Simulation summary

Task: estimate the HSE06 hybrid DFT result for Al5AsSb4 in No. 160 (6 GPa) (remark: without LO-TO splitting).
Answer: highest Γ-point phonon frequency 396 cm⁻¹

Task: estimate the DFT (PBEsol) result for AuInGeO4 in I-4 (on the lattice of AgInGeO4) (remark: without LO-TO splitting).
Answer: highest Γ-point phonon frequency 747 cm⁻¹

Q: What does r2SCAN meta-GGA give for InGaAl3P5 in No. 44 (under biaxial strain of -1% in the (001) plane) (remark: without LO-TO splitting)?
A: The highest Γ-point phonon frequency is 479 cm⁻¹.

Q: What does PET-OMat-S (machine-learned potential) give for Sr4ZnAu in P4/mmm (remark: without LO-TO splitting)?
A: The highest Γ-point phonon frequency is 113 cm⁻¹.